formula	space group	system	theory	remark	result	experimental value
Pd3Se	Cmcm	-	r2SCAN+rVV10	-	shear modulus μ 32 GPa; modulus of elasticity 89 GPa	-
Mg3Zr3N	Fd-3m	-	r2SCAN+rVV10	-	density ρ 4.62 g/cc; energy relative to competing phases 97 meV per atom; cohesive energy per atom 4.55 eV per atom; total density of states (TDOS) at EF 0.68 per eV per atom	-
NaGdTiO4	Pbcm	-	r2SCAN+U+rVV10	-	formation energy per atom -3.25 eV per atom	-
As1 Na3 Se3	P213	-	DFT (r2SCAN)	-	density ρ 3.59 g/cc; energy relative to competing phases -39 meV per atom; cohesive energy per atom 2.91 eV per atom	-
α-copper indium selenide (110)	-	-	DFT (r2SCAN)	-	adsorption energy of intact H2O (r²SCAN) -0.85 eV	-
Hf1 Ni2 Si2	I4/mmm	-	r2SCAN, for its lowest face	-	surface formation energy per unit area 1.79 J/m²; electron work function 4.50 eV	-
C1 N2 Ti6 (110)	P42/mnm	-	DFT (r2SCAN)	-	WF 3.55 eV	-
Ir1 Ru1	P-6m2	-	DFT (r2SCAN)	-	density ρ 17.59 g/cc; energy relative to competing phases 21 meV per atom; cohesive energy per atom 6.72 eV per atom; total density of states (TDOS) at EF 0.88 per eV per atom	-
Li2 Mn1 S4 Si1	I-4	-	DFT (r2SCAN)	-	density ρ 2.33 g/cc; energy relative to competing phases 6 meV per atom; cohesive energy per atom 4.06 eV per atom	-
ScMnSi	P-62m	-	DFT (r2SCAN)	-	shear modulus μ 74 GPa; modulus of elasticity 176 GPa	-
Ge1 Hf2 (211)	I4/mcm	-	DFT (r2SCAN)	-	WF 4.20 eV	-
ScGeSe	P4/nmm	(001) surface	DFT (r2SCAN)	on (001), O next to Sc, H to Se	energy barrier for H2O dissociation from the molecularly adsorbed state (r²SCAN) 1.41 eV; r2SCAN activation energy for H2O dissociation from the gas phase 0.87 eV; r2SCAN dissociative adsorption energy of H2O (adjacent fragments) 0.71 eV; ETS(H2O dissociation, r²SCAN) 0.871 eV	-
PdHfF6	R-3	-	r2SCAN+rVV10	-	calculated band-gap energy 2.58 eV	-
delafossite copper(I) gallium oxide	R-3m	-	DFT (r2SCAN)	-	density ρ 6.27 g/cc; energy relative to competing phases -14 meV per atom; cohesive energy per atom 4.58 eV per atom	density 6.034 g/cm³ (X-ray)
beta-NaFeO2-type zinc germanium dinitride (010)	-	-	DFT (r2SCAN)	-	semilocal EA 4.00 eV; E_vac − E_VBM (semilocal DFT) 6.29 eV	-
AgCNO	Cmcm	-	r2SCAN+rVV10	-	density ρ 4.35 g/cc; energy relative to competing phases 899 meV per atom; cohesive energy per atom 4.25 eV per atom	density 4.107 g/cm³ (orthorhombic, single crystal, X-ray density, X-ray diffraction)
Bi4 La5 Te1 (010)	Immm	-	DFT (r2SCAN)	on (010), O next to La, H to Bi and La	energy barrier for H2O dissociation from the molecularly adsorbed state (r²SCAN) 0.89 eV; r2SCAN activation energy for H2O dissociation from the gas phase 0.11 eV; ETS(H2O dissociation, r²SCAN) 0.114 eV	-
N1 Ti2 Zr1	Cmmm	-	DFT (r2SCAN)	-	bulk modulus K 148 GPa	-
Ir2GaB	Cmcm	-	hybrid DFT (HSE06)	-	calculated band-gap energy 0.00 eV	-
Au3 Co2 Hf3	P-62m	-	DFT (r2SCAN)	-	formation energy per atom -0.48 eV per atom	-
Bi2SnSe4	R-3m	-	r2SCAN+rVV10	-	E_exf per unit area 18.8 meV Å⁻²	-
Ga3 S6 Y1	R-3	-	DFT (r2SCAN)	-	bulk modulus K 67 GPa	-
orthorhombic lanthanum lutetium oxide (100)	-	-	HSE06, as a correction to r2SCAN	-	E_vac − EC (HSE06) 0.13 eV; HSE06-calculated ionization energy (IE) 6.46 eV	-
Cd2 Cu1 Ga1 Se4	Pmn21	-	DFT (r2SCAN)	-	density ρ 5.57 g/cc; energy relative to competing phases 18 meV per atom; cohesive energy per atom 3.03 eV per atom	-
Ca2Au2Bi	Cmmm	(151) surface	r2SCAN+rVV10	-	E_surf 0.83 J/m²	-
barium tritelluride	P-421m	-	r2SCAN+rVV10	-	shear modulus μ 20 GPa; modulus of elasticity 49 GPa	-
Li5 Nb6 Ni1 O18	P1	-	DFT (r2SCAN)	-	formation energy per atom -2.67 eV per atom	-
Co2 Ho1 Si2 (105)	I4/mmm	ISPIN = 1	DFT (r2SCAN)	-	WF 3.93 eV	-
Al2 Ca1 Ni3 (30-31)	P6/mmm	ISPIN = 1	r2SCAN+rVV10	-	E_surf 1.86 J/m²	-
MgNiGa4	Cmcm	-	DFT (r2SCAN)	-	formation energy per atom -0.22 eV per atom	-
Cu2MgIn2S5	Cm	neutral S vacancy, S-rich	r2SCAN+rVV10	-	energy of formation 2.19 eV	-
β-trimagnesium diantimonide	-	-	r2SCAN+rVV10	-	total magnetic moment per atom 0.00 Bohr magnetons per atom	-